{"compound": "ordered In0.5GaAl0.5O3", "space_group": "R3, #146", "system": "Va_In^0, 40-atom cell", "method": "WC", "net spin moment of the cell [μB]": 3, "largest spin moment on one atom [μB]": 0.488}
{"compound": "In2AlP2Sb", "space_group": "P3m1, #156", "system": "Sn_In (site 3 of 4), 1 in 12", "method": "DFT (PBE)", "remark": "doubtful", "net spin moment of the cell [μB]": 0.366, "largest spin moment on one atom [μB]": 0.050}
{"compound": "TaNbO5", "space_group": "C2/m, #12", "system": "Va_O^0 (site 3 of 4), 28-atom cell", "method": "DFT (PBE)", "remark": "doubtful: the moment doesn't fit the electron count, so bands are partly filled on this k-mesh", "net spin moment of the cell [μB]": 1.754, "largest spin moment on one atom [μB]": 0.413}
{"compound": "Sr3BPO3", "space_group": "P63/mmc, #194", "system": "S_P, 12.5% S", "method": "RPBE", "remark": "doubtful", "net spin moment of the cell [μB]": 0.004, "largest spin moment on one atom [μB]": 0.000}
{"compound": "O3-NaCrO2", "space_group": "R-3m", "system": "neutral Cr vacancy, 28-atom cell", "method": "DFT-LDA", "remark": "not the ground state", "net spin moment of the cell [μB]": 15, "largest spin moment on one atom [μB]": 2.619}
{"compound": "CdMgS2", "space_group": "P3m1", "system": "Cu substituting for Cd, 1 in 9", "method": "r2SCAN meta-GGA", "net spin moment of the cell [μB]": 1, "largest spin moment on one atom [μB]": 0.417}
{"compound": "ZrTiS2Se2", "space_group": "P3m1", "system": "neutral Se interstitial, under -3% of biaxial strain in the (0001) plane, 24-atom cell", "method": "PBE+D3(BJ)", "remark": "doubtful: the moment doesn't fit the electron count, so bands are partly filled on this k-mesh", "net spin moment of the cell [μB]": 0.796, "largest spin moment on one atom [μB]": 0.130}
{"compound": "Al3GaN4", "space_group": "Pm-3m", "system": "neutral Al vacancy, 32-atom cell", "method": "DFT-LDA", "remark": "doubtful: the moment doesn't fit the electron count, so bands are partly filled on this k-mesh", "net spin moment of the cell [μB]": 1.661, "largest spin moment on one atom [μB]": 0.157}
{"compound": "ordered Hf0.6Zr0.4S0.6Se1.4", "space_group": "P3m1, #156", "system": "Va_Zr^0 (site 1 of 2), 45-atom cell", "method": "r2SCAN meta-GGA", "remark": "doubtful: the moment doesn't fit the electron count, so bands are partly filled on this k-mesh", "net spin moment of the cell [μB]": 2.962, "largest spin moment on one atom [μB]": 0.329}
{"compound": "ordered Ge0.5Si0.5O2", "space_group": "Pc, #7", "system": "H_i^0, 24-atom cell", "method": "PBE+D3(BJ)", "net spin moment of the cell [μB]": 1, "largest spin moment on one atom [μB]": 0.737}
{"compound": "ZnCdSe2", "space_group": "R3m", "system": "neutral Zn vacancy, 28-atom cell", "method": "DFT (PBE)", "remark": "doubtful", "net spin moment of the cell [μB]": 0.001}
{"compound": "SrZnPF", "space_group": "P4/nmm, #129", "system": "Ge_P, 1 in 8", "method": "AM05", "remark": "doubtful", "net spin moment of the cell [μB]": 0.333, "largest spin moment on one atom [μB]": 0.102}
{"compound": "Fe7Ru", "space_group": "Im-3m, #229", "system": "Va_Ru^0, 32-atom cell", "method": "DFT (PBEsol)", "remark": "doubtful", "net spin moment of the cell [μB]": 65.47}
{"compound": "ordered Al0.5Ga0.5As0.25P0.25Sb0.5", "space_group": "Pm, #6", "system": "Al_Sb^0 (site 2 of 2), 32-atom cell", "method": "HSE06 hybrid DFT", "remark": "doubtful", "net spin moment of the cell [μB]": 0.007}
{"compound": "ordered Ge0.5Si2.5N4", "space_group": "Pm, #6", "system": "Va_N^0 (site 5 of 8), 28-atom cell", "method": "DFT-LDA", "remark": "doubtful", "net spin moment of the cell [μB]": 0.404, "largest spin moment on one atom [μB]": 0.057}
{"compound": "ZrO2", "space_group": "P42/nmc, #137", "system": "Sb_Zr, 1 in 8", "method": "DFT-LDA", "net spin moment of the cell [μB]": 1, "largest spin moment on one atom [μB]": 0.228}
{"compound": "NaCo5O3F5", "space_group": "Cm, #8", "system": "Va_Co^0 (next to 4 F and 2 O), 28-atom cell", "method": "DFT (PBE)", "remark": "not the ground state", "net spin moment of the cell [μB]": 27, "largest spin moment on one atom [μB]": 2.532}
{"compound": "Na2CrO4", "space_group": "Cmcm", "system": "neutral Li interstitial, 28-atom cell", "method": "r2SCAN+rVV10", "net spin moment of the cell [μB]": 1, "largest spin moment on one atom [μB]": 0.623}
{"compound": "CaV2O6", "space_group": "C2/m, #12", "system": "H_i^0, 27-atom cell", "method": "DFT (PBEsol)", "net spin moment of the cell [μB]": 0.999}
{"compound": "trigonal Se", "space_group": "P3221, #154", "system": "Br_Se, 1 in 27", "method": "r2SCAN+rVV10", "remark": "doubtful", "net spin moment of the cell [μB]": 0.250, "largest spin moment on one atom [μB]": 0.032}
{"compound": "MgGeO3", "space_group": "Cm, #8", "system": "Ga_Ge (6-fold site), 16.7% Ga", "method": "DFT (PBEsol)", "remark": "doubtful", "net spin moment of the cell [μB]": 0.999, "largest spin moment on one atom [μB]": 0.245}
{"compound": "L12 MnPt3", "space_group": "Pm-3m, #221", "system": "Va_Pt^0, 32-atom cell", "method": "DFT (PBEsol)", "remark": "doubtful", "net spin moment of the cell [μB]": 33.1}
{"compound": "BaS2", "space_group": "C2/c, #15", "system": "Va_Ba^0, 24-atom cell", "method": "DFT (PBEsol)", "remark": "doubtful: the moment doesn't fit the electron count, so bands are partly filled on this k-mesh", "net spin moment of the cell [μB]": 1.765, "largest spin moment on one atom [μB]": 0.183}
{"compound": "RbSO2F", "space_group": "P21/m", "system": "H substituting for O, 12.5% H", "method": "optB88-vdW", "net spin moment of the cell [μB]": 1, "largest spin moment on one atom [μB]": 0.346}
{"compound": "K3TaNb2O9", "space_group": "P4mm, #99", "system": "Va_K^0 (site 1 of 3), 30-atom cell", "method": "DFT (PBEsol)", "remark": "doubtful", "net spin moment of the cell [μB]": 0.387, "largest spin moment on one atom [μB]": 0.025}
{"compound": "CsCl-type CsBr", "space_group": "Pm-3m, #221", "system": "Li_i^0, 32-atom cell", "method": "DFT (PBEsol)", "net spin moment of the cell [μB]": 0.926, "largest spin moment on one atom [μB]": 0.069}
{"compound": "CdBeSeTe", "space_group": "P3m1, #156", "system": "Sb_Te, 1 in 9", "method": "DFT (PBE)", "remark": "doubtful", "net spin moment of the cell [μB]": 0.500, "largest spin moment on one atom [μB]": 0.052}
{"compound": "KFeSe2", "space_group": "C2/c, #15", "system": "Ni_Fe, 1 in 8", "method": "r2SCAN meta-GGA", "net spin moment of the cell [μB]": 2, "largest spin moment on one atom [μB]": 3.331}
{"compound": "IrCo2CuAl4", "space_group": "R-3m, #166", "system": "Au_Cu, 1 in 4", "method": "r2SCAN meta-GGA", "remark": "doubtful", "net spin moment of the cell [μB]": 8.2}
{"compound": "ordered KCl0.8I0.2", "space_group": "C2/m, #12", "system": "K_i^0, 30-atom cell", "method": "DFT-LDA", "remark": "doubtful: the moment doesn't fit the electron count, so bands are partly filled on this k-mesh", "net spin moment of the cell [μB]": 0.554, "largest spin moment on one atom [μB]": 0.085}
{"compound": "Ba2SnO4", "space_group": "Pbam, #55", "system": "In_Sn, 1 in 4", "method": "DFT (PBE)", "remark": "doubtful: the moment doesn't fit the electron count, so bands are partly filled on this k-mesh", "net spin moment of the cell [μB]": 0.775, "largest spin moment on one atom [μB]": 0.094}
{"compound": "HfTi3O8", "space_group": "P2/m", "system": "F substituting for O (site 2 of 4), 12.5% F", "method": "DFT (PBE)", "net spin moment of the cell [μB]": 1, "largest spin moment on one atom [μB]": 0.322}